FePt3 intermetallic (I4/mmm, no. 139), biaxially strained by +1.5% in the (001) plane, cell otherwise fixed; HSE12s; magnetic moment 1.25 μB/atom [measured: unstrained FePt3 (disordered fcc, Fm-3m): saturation moment per atom = 1 μB (disordered by cold working, low temperature)]
SnMoS4 (tin molybdenum sulfide), 2D sheet, ε_biax = +3.2% in plane; DFT-PBEsol; ionization potential 6.15 eV
C28H30O2S2 (P-1, no. 2); vdW-DF2; hole mass (harmonic mean over directions) 2.316 m_e
ScAl6BN8 (P3m1, no. 156); DFT-PBEsol; hole mass (harmonic mean over directions) 0.987 m_e; shear modulus (Hill average) 40.39 GPa; Young's modulus (Hill average) 113.4 GPa; elastic constant C11 267.6 GPa; elastic constant C12 203.4 GPa
Mg2LaTaO6 (magnesium lanthanum tantalum oxide) (R-3, no. 148), at 2.5 GPa; DFT-PBEsol; onset of strong absorption (10 per μm) 4.477 eV; reflectance at 589 nm 14.22 %; refractive index at 589 nm 2.211; extinction coefficient at 589 nm 0.000; refractive index at 193 nm 2.087; extinction coefficient at 193 nm 1.275
Y2FeC (yttrium iron carbide) (Immm, no. 71), ferromagnetic (110) sheets with alternating magnetization; DFT (LDA) (remark: doubtful: it includes the strain energy of another functional's geometry); energy relative to the ferromagnetic start 24.29 meV per Fe atom
Na5NpO6 (sodium neptunium oxide) (C2/m, no. 12), (100)-plane biaxial strain: +0.75%; DD-RSH-CAM; calculated smallest direct gap 5.639 eV
InGa3AsSb3 (P3m1, no. 156), with the lattice vectors of InGa3PSb3; r²SCAN-L; reflectance at 589 nm 41.08 %; refractive index at 589 nm 4.424; extinction coefficient at 589 nm 0.782; refractive index at 193 nm 0.828; extinction coefficient at 193 nm 2.324
In3Al2Sb3As2 (Cm, no. 8), (001)-plane biaxial strain: +2%; MACE-MPA-0 (machine-learned potential); energy relative to the unstrained cell 5.259 meV/atom; mean in-plane stress, positive in tension 1.364 GPa
Ti4AuC2As (P-6m2, no. 187); SOGGA11; calculated band gap 0.00 eV
Pb3Sn3Se2Te4 (C2/m, no. 12); TM (remark: doubtful: the gap is so narrow that the bands may be crossed or inverted); calculated smallest direct gap 0.086 eV
RuO4 (ruthenium oxide) (I-42m, no. 121); sX-LDA; volume 14.0 Å³/atom
Cu2FeSnS4 (copper iron tin sulfide) (Fmm2, no. 42); hybrid DFT (HSE06); calculated band gap 1.22 eV [measured: Cu2FeSnS4 (I-42m): band gap = 1.5 eV]
MgRh2CoC (magnesium rhodium cobalt carbide) (P4/mmm, no. 123); SevenNet-l3i5 (machine-learned potential); formation energy -0.22 eV/atom
NaLaNiCuAs2 (P-6m2), +1.6% biaxial strain in the (0001) plane; PBEsol+DMFT; calculated band gap 0.00 eV
ZrNbGaC (zirconium niobium gallium carbide) (P3m1, no. 156); DFT-PBEsol; density of states within about 0.4 eV of the Fermi level 0.349 states/eV per atom